{"compound": "TiSnS4", "space_group": "Imma", "system": "(100) biaxial strain, ε = +0.75%", "method": "DFT (PBE)", "strain energy per atom [meV per atom]": 0.540, "mean in-plane stress (negative in compression) [GPa]": 0.638}
{"compound": "Ge3Si3N8", "space_group": "Imm2", "method": "DFT (PBE)", "calculated direct band gap [eV]": 2.107}
{"compound": "TiSi", "space_group": "Cmmm", "system": "+2% axial strain in the [100] direction", "measured": "unstrained TiSi (Pnma): band gap 0 eV (metallic, no gap)", "method": "DFT (PBEsol)", "calculated electronic band gap [eV]": 0.0}
{"compound": "Hf2TiNbN4", "space_group": "R3m", "system": "+1% biaxial strain in the (0001) plane", "method": "DFT (PBEsol)", "N(E) within ~0.2 eV of E_F [states/eV per atom]": 0.392, "mean in-plane stress (negative in compression) [GPa]": 4.434}